DFT results

| Compound | Symmetry | Functional | Remark | Formation energy per atom [eV atom⁻¹] |
|---|---|---|---|---|
| Cd1 Ge1 Li2 Se2 Te2 | C2 | HSE | doubtful: it includes the strain energy of another functional's geometry | -0.74 |